{"formula": "wurtzite ZnO", "case": "Ag_Zn-Al_Zn complex, charge 0, atom: O with 1 Al at 1.74 Å, 2 Zn at 1.97 to 1.98 Å and 1 Ag at 2.37 Å, 1.7 Å from the defect", "xc": "r²SCAN ΔSCF", "remark": "such values missed their lab check", "O 1s core-level binding energy shift from the defect-free crystal [eV]": 0.03, "O 1s initial-state CLS vs. defect-free bulk [eV]": -0.20, "final-state contribution to the O 1s core-level shift relative to the perfect crystal [eV]": 0.23}